Compound	Symmetry	Case	Method	Result
triclinic C7H6ClNO4S	P-1	-	GAM	theoretical band gap 2.61 eV
monoclinic SrTa2As2O11	Cm	-	HSE06	energy of formation -2.34 eV/atom
monoclinic HgGeTe	C2/m	at 0.5 GPa	PBEsol	volume 28.2 Å³/atom
tetragonal Sc2CoGa	P4/mmm	-	MACE-MPA-0 (machine-learned potential)	elastic constant C44 59.35 GPa; Poisson's ratio (Hill average) 0.273; longitudinal speed of sound in a polycrystal 5.308 km/s; transverse speed of sound in a polycrystal 2.969 km/s; elastic Debye temperature 382.6 K
monoclinic Hf2ZrS3Se3	Cm	-	r2SCAN+D3(BJ)	energy of formation -1.72 eV/atom
tetragonal CrPt4PdP	P4/mmm	-	r2SCAN	net moment 0.49 μB/atom
tetragonal NbCoSe2	P-4m2	+3.6% biaxial strain in the (001) plane, other dimensions held	vdW-DF-cx	net moment 0.12 μB/atom
Cr2Ru	Fd-3m	-	r2SCAN	lattice constant a 6.606 Å; density 9.447 g/cm³; mean distance to the nearest neighbour 2.470 Å